Computed values

Ru4Ir4Co (I4/mmm), (110) surface, 11.3 Å film
functional: PBEsol
WF: 5.33 eV

La2AgSn2 (P4/mbm), (100) surface, 11.4 Å film
functional: PBEsol
WF: 3.01 eV

Ta2W3 (R-3m), (10-11) surface, 15.0 Å film
functional: HSE06
WF: 3.50 eV

ZrTiPdIn (P4mm), (110) surface, 10.6 Å film
functional: HSEsol
WF: 4.11 eV

Sc3CoCu2 (Cmmm), (010) surface, 6.7 Å film
functional: HSE06
WF: 3.63 eV

CoPt3Ni2 (Cmmm), (010) surface, 11.4 Å film
functional: r2SCAN
WF: 5.19 eV

Hf2RuRh (Fm-3m), (110) surface, 6.8 Å film
functional: r2SCAN
WF: 4.27 eV

Pd2AsTe (P21/c), (010) surface, 16.1 Å film
functional: AM05
WF: 4.79 eV